Calculated properties

PtSbTe (P2<sub>1</sub>3, No. 198) / MS-PBEl / average DOS within approximately ±0.4 eV of the Fermi level 0.460 states/eV per atom
MnRh<sub>6</sub>Cd<sub>4</sub>In (Amm2, No. 38) / PET-OMat-S (machine-learned potential) / formation enthalpy -0.12 eV/atom
GdMnSi (P4/nmm), neutral Gd vacancy, 24-atom cell / GGA-PBEsol / average DOS within approximately ±0.4 eV of the Fermi level 0.909 states/eV per atom / spin polarisation in the vicinity of the Fermi level -21.90 % / total magnetization of the cell 65.16 μ_B / largest single-site spin moment (m<sub>max</sub>) 7.096 μ_B
MoPt2Se2S3Te (P1) / DFT-LDA (remark: doubtful: it includes the strain energy of another functional's geometry) / alloy formation enthalpy from the Cm parent compounds MoPt<sub>2</sub>Se<sub>5</sub>Te and MoPt<sub>2</sub>S<sub>5</sub>Te -1.489 meV/atom
LaNi<sub>4</sub>Ga<sub>6</sub> (P-6m2, No. 187) / DFT-LDA (remark: doubtful: it includes the strain energy of another functional's geometry) / formation enthalpy -0.52 eV/atom
ordered Sc<sub>0.5</sub>Al<sub>0.5</sub>N (R3m, No. 160), substitutional C impurity at the N site (next to 4 Sc), 1 in 16 / AM05 / calculated largest energy gap near the Fermi level 1.976 eV / calculated HOMO-LUMO energy gap ΔE<sub>HL</sub> 0.000 eV
(11-20) Hf<sub>2</sub>ZrTiN<sub>4</sub> surface (P3m1, No. 156), 7.7 Å film / HSE / average DOS within approximately ±0.2 eV of the Fermi level 0.353 states/eV per atom
TiPt<sub>5</sub>, (100) slab, about 10 Å thick, with Co for the outermost Pt / r²SCAN (remark: doubtful) / E<sub>vac</sub> − E<sub>F</sub> 4.00 eV
Cd2HgZnS4 (P1), neutral F interstitial, 32-atom cell, from the pure elements / r²SCAN+rVV10 / formation enthalpy -1.69 eV
Sc<sub>3</sub>Te<sub>2</sub>Se<sub>2</sub> (C2/m, No. 12) / MACE-MPA-0 (machine-learned potential) / formation enthalpy -1.49 eV/atom
Ti<sub>4</sub>Cu<sub>2</sub>Al<sub>3</sub>Pt (Amm2, No. 38) / PET-OMat-S (machine-learned potential) / speed of sound (shear waves, polycrystal) 2.787 km s⁻¹ / θ<sub>D</sub> from elastic constants 376.6 K
Mg<sub>3</sub>Zn<sub>5</sub>S<sub>5</sub>Se<sub>3</sub> (Pm, No. 6), substitutional In impurity at the Zn site (site 4 of 5), 1 in 10 / r²SCAN / lattice parameter a 6.853 Å / cell length b 4.000 Å / c lattice constant 13.08 Å / mean dopant-site bond length (CN = 4) 2.675 Å / volume change per atom 2.192 %
Sc2AlN3 (P21/m) / GGA-PBEsol (remark: doubtful) / electron effective mass m* 0.29 m_e
InGa<sub>3</sub>N<sub>2</sub>As<sub>2</sub> (R3m, No. 160), substitutional C impurity at the N site (next to 3 Ga and 1 In), 1 in 8 / GGA-PBEsol (remark: doubtful) / ΔE<sub>sub</sub> 1.02 eV
HfWO<sub>5</sub> (C2/m, No. 12), neutral Xe interstitial, 28-atom cell / r²SCAN / displacement d<sub>max</sub> of the most displaced host atom 0.390 Å
Hf8Ru2CoRh (I4/mmm) / rVV10 / average DOS within approximately ±0.4 eV of the Fermi level 0.947 states/eV per atom / spin polarisation in the vicinity of the Fermi level -3.60 % / largest single-site spin moment (m<sub>max</sub>) 0.772 μ_B
NiCuZnAl (P4mm, No. 99) / DFT-LDA / average DOS within approximately ±0.2 eV of the Fermi level 0.337 states/eV per atom / Fermi-surface average of v<sub>F</sub> 8.146 10⁵ m/s
HfCrFeAl (F-43m, No. 216), substitutional Ni impurity at the Fe site, 1 in 8 / r²SCAN+rVV10 (remark: doubtful) / total magnetization of the cell 26 μ_B / largest single-site spin moment (m<sub>max</sub>) 3.321 μ_B
TiPd2Au4 (C2/m), (100) surface, 4.5 Å film / HSE / E<sub>vac</sub> − E<sub>F</sub> 4.95 eV
Na<sub>3</sub>Ca<sub>3</sub>AlSb<sub>4</sub> (P6<sub>3</sub>mc, No. 186) / HSE / calculated largest energy gap near the Fermi level 1.032 eV / calculated HOMO-LUMO energy gap ΔE<sub>HL</sub> 1.032 eV
(110) TiPd surface (P4/mmm, No. 123), 3.9 Å film / HSE / calculated E<sub>gap</sub> 0.00 eV
C54 TiSi2 (Fddd), (110) surface, 8.2 Å film / r²SCAN / average DOS within approximately ±0.2 eV of the Fermi level 0.539 states/eV per atom
(10-11) GaSb surface (R-3m, No. 166), 11.1 Å film / r²SCAN+SOC / calculated E<sub>gap</sub> 0.00 eV; vs measured: bulk GaSb (F-43m): band gap = 0.73 eV (298 K)
InGa<sub>6</sub>As<sub>7</sub> (R3, No. 146), substitutional Bi impurity at the As site (site 2 of 3), 1 in 14 / GGA-PBEsol / ΔE<sub>sub</sub> 1.09 eV
YSc<sub>8</sub> (I4/mmm, No. 139) / PET-OMat-S (machine-learned potential) (remark: without LO-TO splitting) / maximum zone-center phonon frequency (no LO-TO splitting) 181 cm^-1
Ca5Ir3O12 (P-62m), P substituting for O (5-fold site), 1 in 24 / r²SCAN / ΔE<sub>sub</sub> 6.08 eV
Hf<sub>5</sub>Al<sub>11</sub> (P4mm, No. 99), substitutional Ni impurity at the Al site (site 2 of 7), 1 in 22 / SevenNet-l3i5 (machine-learned potential) / ΔE<sub>sub</sub> -0.15 eV
TiNiGe (P4/nmm, No. 129), neutral Ti-on-Ni antisite defect, 24-atom cell / r²SCAN / mean radial shift ⟨Δr⟩ of the defect's first neighbours (negative if inward) 0.052 Å / displacement d<sub>max</sub> of the most displaced host atom 0.127 Å
(11-20) AlB2-type BaGa<sub>2</sub> surface (P6/mmm, No. 191), 4.4 Å film / TM (remark: doubtful: it includes the strain energy of another functional's geometry) / surface formation energy 0.83 J/m2
LaScZn<sub>2</sub> (P4/mmm, No. 123) / GGA-PBEsol / average DOS within approximately ±0.4 eV of the Fermi level 0.929 states/eV per atom
In4Al3P5Sb2 (Cm), Ga substituting for Al (site 3 of 3), 11.1% Ga / DD-RSH-CAM / calculated largest energy gap near the Fermi level 1.216 eV / calculated HOMO-LUMO energy gap ΔE<sub>HL</sub> 1.216 eV
ScTaO<sub>4</sub> (P2<sub>1</sub>, No. 4) / GGA-PBEsol / θ<sub>D</sub> from elastic constants 550.1 K